DFT results

1. unsupported (011) nanosheet comprising 6 cationic layers of orthorhombic Pca21-Hf0.5Zr0.5O2, 1 × (F⁻ adsorbate on the positive side, substitutional F at an O site on the negative side) per 37 Å² cell, Hf and Zr occupying alternate planes, polar along c: r2SCAN+rVV10 (remark: not checked against measurements) avg. bond length (cation layer no. 1 from the +P surface) 2.076 Å, avg. bond length (cation layer no. 2 from the +P surface) 2.133 Å, avg. bond length (cation layer no. 3 from the +P surface) 2.141 Å, avg. bond length (cation layer no. 4 from the +P surface) 2.138 Å, avg. bond length (cation layer no. 5 from the +P surface) 2.143 Å, avg. bond length (cation layer no. 6 from the +P surface) 2.080 Å
2. a free-standing (011) film of 8 cation layers cut from polar orthorhombic (Pca21) ZrO2, polar axis c, with 1 HCl taken up on each face per 38 Å² cell: r2SCAN+rVV10 (remark: not checked against measurements; it may have no barrier to the lower form; only metastable) avg. bond length (cation layer no. 1 from the +P surface) 2.140 Å, avg. bond length (cation layer no. 2 from the +P surface) 2.156 Å, avg. bond length (cation layer no. 3 from the +P surface) 2.126 Å, avg. bond length (cation layer no. 4 from the +P surface) 2.133 Å, avg. bond length (cation layer no. 5 from the +P surface) 2.129 Å, avg. bond length (cation layer no. 6 from the +P surface) 2.134 Å
3. freestanding (201)-oriented antipolar Pbca HfO2 thin film with a thickness of 5 cation layers, Miller indices referred to a 10.0 × 5.2 × 5.0 Å cell, clean surface: r2SCAN+rVV10 (remark: not checked against measurements; it may have no barrier to the lower form; only metastable) avg. bond length (cation layer no. 1 from the higher-vacuum-level surface) 2.071 Å, avg. bond length (cation layer no. 2 from the higher-vacuum-level surface) 2.128 Å, avg. bond length (cation layer no. 3 from the higher-vacuum-level surface) 2.148 Å, avg. bond length (cation layer no. 4 from the higher-vacuum-level surface) 2.135 Å, avg. bond length (cation layer no. 5 from the higher-vacuum-level surface) 2.055 Å